{"compound": "vacuum-separated ZrO₂ (100) slab containing 6 cation planes and constructed from the non-centrosymmetric orthorhombic structure (space group Pca2_1)", "system": "Ps ∥ c, clean 1×2 surface supercell, 1 Ta_Zr and 1 N_O per 51 Å² cell, placed in the surface cation layer", "method": "PBEsol on r2SCAN+rVV10 geometries", "remark": "not checked against measurements", "Ta substitution energy, monoclinic TaON in, monoclinic ZrO₂ out [eV per Ta]": 0.002, "change in vacuum-level offset upon doping (face nearer the dopants minus far face) [eV]": -0.26}